Computed values

A substitutional Mg impurity at the Si site paired with Si on the C site in 4H-SiC (on the quasi-cubic site of C and the quasi-cubic site of Si, net spin 1 μB at charge -1 and 0 μB at charge -2) was studied in HSE (remark: the pair isn't bound at some charges), where its ε(1-/2-) − E_v equals 2.37 eV and its E_c − ε(1-/2-) equals 0.77 eV.
Within rev-vdW-DF2, the band of the rock of CH3 bonded to C (mixed with the C-C stretch of CH3 bonded to C; one mode per cell) at the reacting site before the step (O)2Hf(NEtMe)2* + H2O → (O)2Hf(NEtMe)(OH)* + HNEtMe (earlier: Hf(NEtMe)4 binds at O-H and loses NEtMe as HNEtMe, then the grafted group loses NEtMe as HNEtMe to another O-H) on a-SiO2 with 4.1 surface OH sites per nm² (1.5 nm² supercell) (remark: such values missed their lab check in r2SCAN+rVV10; one small patch, and a learned potential made the glass) is found to have a band position (harmonic approximation) of 1045 1/cm.
Within ωB97M-V with measured sublimation enthalpies and rev-vdW-DF2's formation energy of the solid, the reaction RuF5(g) + 4 AlH(CH3)2(g) → RuAl(cr) + 2 Al(CH3)2F(g) + AlF3(g) + 4 CH4(g) (remark: this method missed its lab check) is found to have a reaction enthalpy at 298 K of -17.71 eV.
Within r²SCAN, interstitial C near the interface of amorphous Al2O3 on amorphous InGaZn4O7 (5.7 Å into the amorphous InGaZn4O7 from interface 2, bonded to 3 O at charge +4, bonded to 1 In + 2 O at charge +2) (remark: one site in one model; includes a wider rearrangement of the stack; not converged with the cell's size; an unsure charge correction; its depth differs with its charge; the same calculation in HSE06 missed its lab check) is found to have an effective correlation energy U_eff at charge state +3 of -3.13 eV.
Within HSE06 ΔSCF on r²SCAN+rVV10 geometries, an N atom (in C12H29N3Ta; bonded to C and Ta) of the adsorbed product of the step O-H* + Ta(NtBu)(NEt2)3 → O-Ta(NtBu)(NEt2)2* + HNEt2 on hydroxylated monoclinic ZrO2(001), with 7.5 bridging OH per nm² (coverage 0.93 per nm²) (remark: not checked against measurements; the product may have lower forms) is found to have a core-level N 1s binding-energy shift (relative to N bonded to C and Ta in gaseous Ta(NtBu)(NEt2)3) of -0.27 eV.
Within DD-PBE0 on HSE06 geometries, C on O's site next to Ti on Ga's site in beta-Ga2O3 [C2/m] (charge 0, spin 1/2, on the Ga site with 6 O at a mean 2.00 Å and the O site with 3 Ga at a mean 1.87 Å, about Cs symmetry, nucleus: Ga with 4 O at 1.83 to 1.87 Å, 3.32 Å from the atom with the most spin, mean of 2 alike) (remark: this charge is never the stable one; the isotropic part lacks core polarization) is found to have a Fermi contact term for ⁶⁹Ga of -7.60 MHz and a ⁶⁹Ga anisotropic hyperfine parameter b (A∥ = a + 2b) of 0.29 MHz.
N on O's site next to N on O's site in HfZrO4 [Pc] (polar orthorhombic phase, Hf and Zr in alternate (001) planes, charge +1, spin 1/2, on the O site with 1 Hf and 2 Zr at a mean 2.11 Å and the O site with 1 Hf and 2 Zr at a mean 2.11 Å, about C1 symmetry, nucleus: Zr with 6 O at 2.11 to 2.34 Å and 1 N at 2.19 Å, 3.03 Å from the atom with the most spin) was studied in HSE (remark: the isotropic part is numerically unsure by about 3 MHz; the isotropic part lacks core polarization), where its ⁹¹Zr isotropic hyperfine coupling constant equals -56.6 MHz.
the aqueous conversion of [Sr(C2H4NO2)(OH)(H2O)6] (distorted dodecahedral, singlet, ligand bound by 1 carboxyl O) to [Sr(C2H4NO2)(OH)(H2O)4] (capped octahedral, singlet, ligand bound by 1 amine N and 1 carboxyl O) (balanced by liquid water; ligand, in any protonation state: glycinate) was studied in LC-ωPBE-D3(BJ)/SMD//B3LYP-D4 with no outer waters (remark: not checked against measurements), where its ΔG°(25 °C) equals -10.1 kJ/mol.
Vacancy-trapped carbon in Au [Fm-3m] (C coordinated by 5 Au) was studied in RPBE on rescaled r²SCAN geometries (remark: not checked against measurements), where its E_b of interstitial C to the vacancy (no ZPE, E_b > 0 for attraction) equals 0.18 eV and its E_b(C–vacancy) for interstitial C (positive = bound, incl. r²SCAN ZPE) equals 0.20 eV.
CH3CH2OH* dissociation into CH3CH2O* + H* on the Ru(0001) surface at an acac coverage of 2.5 nm⁻² (1.59 nm² cell, acac: acetylacetonate) was studied in rev-vdW-DF2 (remark: this method missed its lab check on clean surfaces' barriers; the barrier may be too high, as the path starts above the reactants' lowest state), where its transition-state energy relative to the adsorbed reactant equals 0.94 eV.
α-Ga2O3 (R-3c) with Sb/(Sb+Ga) = 3.12% (1.3×10²¹ cm⁻³) (non-SOC calculation, ordered array of neutral impurities, host at its undoped r2SCAN lattice constants) was studied in TASK on r²SCAN geometries (remark: not checked against measurements; one dopant per cell can't show mixed charge states), where its number of mobile carriers per dopant in the bands of the host equals 0.00.
A substitutional Ba impurity at the Hf site paired with a substitutional N impurity at the O site in baddeleyite-type HfO2 (net charge +3, at the O lattice position having 3 Hf atoms 2.04 to 2.14 Å away) was studied in r²SCAN, where its net Bader charge of one oxygen atom located 5.6 Å from the centre of the defect equals -1.31 e.